Calculated properties

Compound	Symmetry	Method	Result
TaRhGe (tantalum rhodium germanide)	Pnma, no. 62	r2SCAN	average Bader charge of Ta 1.32 e; average Bader charge of Rh -0.84 e; average Bader charge of Ge -0.47 e
NaAcI4	C2/m	r²SCAN+rVV10	average Bader charge of Na 0.87 e; average Bader charge of Ac 2.04 e; average Bader charge of I -0.73 e
RbLiMnCl4 (rubidium lithium manganese chloride)	P2_1/m, no. 11	r²SCAN+U+rVV10	average Bader charge of Rb 0.87 e; average Bader charge of Li 0.89 e; average Bader charge of Mn 1.46 e; average Bader charge of Cl -0.80 e
Mg14FeCrO16 (magnesium iron chromium oxide)	Pmmm, no. 47	r²SCAN+U	average Bader charge of Mg 1.74 e; average Bader charge of Fe 1.40 e; average Bader charge of Cr 1.41 e; average Bader charge of O -1.70 e
NbV2Rh	P42/mmc	r2SCAN	average Bader charge of Nb 0.64 e; average Bader charge of V 0.65 e; average Bader charge of Rh -1.94 e
HgCdS2	Pnma	r²SCAN+rVV10	average Bader charge of Hg 0.59 e; average Bader charge of Cd 0.98 e; average Bader charge of S -0.78 e
Li3SbSe3	R3c, no. 161	r2SCAN	average Bader charge of Li 0.89 e; average Bader charge of Sb 0.91 e; average Bader charge of Se -1.19 e
Ca3C3Se	Cmmm, no. 65	r2SCAN	average Bader charge of Ca 1.48 e; average Bader charge of C -0.97 e; average Bader charge of Se -1.53 e
Y6RuZn5	Cmmm	r2SCAN	average Bader charge of Y 1.49 e; average Bader charge of Ru -2.25 e; average Bader charge of Zn -1.33 e
Sr4CeHfO8 (strontium cerium hafnium oxide)	P2/m, no. 10	r2SCAN	average Bader charge of Sr 1.57 e; average Bader charge of Ce 2.29 e; average Bader charge of Hf 2.67 e; average Bader charge of O -1.41 e
CsIn2NpI6 (cesium indium neptunium iodide)	R3, no. 146	r²SCAN+U	average Bader charge of Cs 0.85 e; average Bader charge of In 0.66 e; average Bader charge of Np 1.85 e; average Bader charge of I -0.67 e
intermetallic RaCaMgBi2	Cmc2_1, no. 36	r²SCAN+rVV10	average Bader charge of Ra 1.32 e; average Bader charge of Ca 1.38 e; average Bader charge of Mg 1.46 e; average Bader charge of Bi -2.08 e
BaSr15	P4/mmm	r2SCAN	average Bader charge of Ba 0.47 e; average Bader charge of Sr -0.03 e
Fr2PtP2 (francium platinum phosphide)	Cmcm, no. 63	r²SCAN+rVV10	average Bader charge of Fr 0.75 e; average Bader charge of Pt -0.45 e; average Bader charge of P -0.52 e
Ni5AlSe8 (nickel aluminum selenide)	F-43m, no. 216	r2SCAN	average Bader charge of Ni 0.59 e; average Bader charge of Al 2.19 e; average Bader charge of Se -0.65 e
La10MgGa9O30 (lanthanum magnesium gallium oxide)	P-1, no. 2	r2SCAN	average Bader charge of La 2.15 e; average Bader charge of Mg 1.75 e; average Bader charge of Ga 2.00 e; average Bader charge of O -1.38 e